Simulation summary

Task: estimate the LDA result for ordered GeS₀.₅Se₀.₅ in R3̄m, rhombohedral.
Answer: average volume per atom 20.4 Å3/atom

Task: estimate the SevenNet-0 (machine-learned potential) result for Mg₅CuO₆ in C2/m, monoclinic.
Answer: average volume per atom 9.7 Å3/atom